First-principles data

According to RPBE//rev-vdW-DF2, the elementary step CH3NH2* → CH3NH* + H* on D0₂₃-type ZrAl3(110) with Al termination (remark: a stray imaginary mode, so a lower structure may lie near) has an Ea from the adsorbed reactant of 1.15 eV and a transition-state energy referenced to the vapor-phase reactant of 0.47 eV.